{"compound": "BiO4Sc", "space_group": "P2/c", "system": "(001) surface plane, d_slab = 8.0 Å", "method": "DFT-PBEsol", "computed minimum direct energy gap [eV]": 0.549}
{"compound": "CKNS", "space_group": "Pbcm", "system": "(010) surface plane, d_slab = 9.9 Å", "method": "DFT (LDA)", "computed minimum direct energy gap [eV]": 4.107}
{"compound": "BrCoS", "space_group": "C2/m", "method": "hybrid DFT (HSE06)", "computed minimum direct energy gap [eV]": 1.992}
{"compound": "F4KMoNaO2", "space_group": "P4/nmm", "system": "(100) surface plane, d_slab = 6.0 Å", "method": "hybrid DFT (HSE06)", "computed minimum direct energy gap [eV]": 4.232}